We ran optPBE-vdW on a (010) slab of monoclinic ScTe₃Y [P2₁/m, no. 11] (6.3 Å thick) and found that its E_vac − E_VBM is 5.3 eV.
When a (010) slab of monoclinic NbO₆SnTa [Cm, no. 8] (7.7 Å thick) is calculated with PBEsol, the E_vac − E_VBM is 6.0 eV.
When a sheet of HfSn2S3Se3 is calculated with TM (remark: doubtful), the E_vac − E_VBM is 6.1 eV.
When a (010) slab of monoclinic Pb₃SSe₃Sn [Cm, no. 8] (6.4 Å thick) is calculated with r2SCAN, the E_vac − E_VBM is 4.6 eV.
When a (100) slab of orthorhombic Al₄GaPSb₄ [Imm2, no. 44] (4.3 Å thick) is calculated with HISS, the E_vac − E_VBM is 5.9 eV.
When a (11-20) slab of rhombohedral OZn [R3m, no. 160] (9.7 Å thick) is calculated with r2SCAN+D3(BJ)-ATM, the E_vac − E_VBM is 6.2 eV. In experiments on OZn (P63mc), the ionisation energy is 7.7 eV (hole-blocking layer, quoted as HOMO level).
We ran BEEF-vdW on the (100) surface of MgAg2TiS4 [I-4] (14.1 Å film) and found that its E_vac − E_VBM is 6.2 eV.
We ran N12-SX on a (010) slab of monoclinic Al₃AsInP₃ [Cm, no. 8] (7.9 Å thick) and found that its E_vac − E_VBM is 5.9 eV.
When a (001) slab of CaGeO₃ perovskite [Pnma, no. 62] (5.3 Å thick) is calculated with SCAN+rVV10, the E_vac − E_VBM is 5.4 eV.
We ran r2SCAN+D3(BJ)-ATM on a (001) slab of monoclinic Al₂O₃ [P2₁/c, no. 14] (5.0 Å thick) and found that its E_vac − E_VBM is 7.2 eV.
We ran rVV10 on a two-dimensional crystal of monoclinic CrGaSe₃ [P2₁/m, no. 11] (2 ML) and found that its E_vac − E_VBM is 5.5 eV.
We ran N12-SX on a two-dimensional crystal of Bi₄GeSnTe₈ and found that its E_vac − E_VBM is 5.0 eV.
We ran HSE12s on a (100) slab of tetragonal AlAs₃B₂ [I-4m2, no. 119] (3.5 Å thick) and found that its E_vac − E_VBM is 5.2 eV.
When a (010) slab of monoclinic Ca₅S₄Se [C2/m, no. 12] (8.0 Å thick) is calculated with r2SCAN, the E_vac − E_VBM is 4.7 eV.
When the point defect Te(Se) in a sheet of MgPSe₃ (1 of 24 replaced) is calculated with r2SCAN, the E_vac − E_VBM is 6.2 eV.
When a (100) slab of tetragonal AgI₂Tl [I4/mcm, no. 140] (12.3 Å thick) is calculated with HLE17, the E_vac − E_VBM is 7.4 eV.
We ran PBEsol+D3 on a (10-10) slab of wurtzite BrLi [P6₃mc, no. 186] (14.3 Å thick) and found that its E_vac − E_VBM is 7.0 eV.
When the (10-10) surface of CsVMo2O8 [P-3m1] (4.9 Å film) is calculated with HSE06, the E_vac − E_VBM is 6.2 eV.
We ran EV93 on a (11-20) slab of rhombohedral AsCdInS [R3m, no. 160] (8.5 Å thick) and found that its E_vac − E_VBM is 5.1 eV.
When a (10-10)-oriented slab of PbS₂Sn (approximately 8 Å thick, {211} in cubic notation, with zinc replacing the outermost lead) is calculated with N12-SX, the E_vac − E_VBM is 4.9 eV.
We ran HSE06 on a (11-20) slab of trigonal BeSe₂TeZn₂ [P3m1, no. 156] (6.0 Å thick) and found that its E_vac − E_VBM is 6.2 eV.
We ran HISS on a (100) slab of orthorhombic Cd₂S₄SeZn₃ [Imm2, no. 44] (7.9 Å thick) and found that its E_vac − E_VBM is 6.9 eV.
When a (001) slab of roterbärite (BiCuPdSe₃) (20.0 Å thick) is calculated with HSE06, the E_vac − E_VBM is 5.5 eV.
We ran r2SCAN on the (100) surface of Sr2GeAsSb [P-1] (13.5 Å film) and found that its E_vac − E_VBM is 3.6 eV.
We ran r2SCAN+rVV10 on a (110) slab of monoclinic Co₂O₇P₂ [C2/m, no. 12] (15.0 Å thick) and found that its E_vac − E_VBM is 6.3 eV.
When a (110) slab of cubic Cs₂H₆Si [Fm-3m, no. 225] (5.9 Å thick) is calculated with LDA, the E_vac − E_VBM is 3.8 eV.
When the (10-10) surface of GaSiO3 [P-31m] (8.1 Å film) is calculated with r2SCAN, the E_vac − E_VBM is 7.7 eV.
We ran r2SCAN+rVV10 on a two-dimensional crystal of monoclinic Mo₂SSe₂Te [Cm, no. 8] (1L nanosheet) (remark: doubtful) and found that its E_vac − E_VBM is 5.1 eV.
When a (100) slab of tetragonal AlO₆TaTi [P4₂nm, no. 102] (9.2 Å thick) is calculated with AM05, the E_vac − E_VBM is 7.6 eV.
When a (100) slab of orthorhombic CFLaN₂ [Cmcm, no. 63] (7.7 Å thick) is calculated with PBEsol, the E_vac − E_VBM is 5.2 eV.
When a (110) slab of orthorhombic Cl₃CsPd [Ibam, no. 72] (8.3 Å thick) is calculated with TASK, the E_vac − E_VBM is 5.7 eV.
When the neutral point defect V(Se) (4-fold site) in a sheet of AgBSe₂ (calculated in a cell of 32 atoms) is calculated with HSE12 (remark: doubtful), the E_vac − E_VBM is 6.1 eV.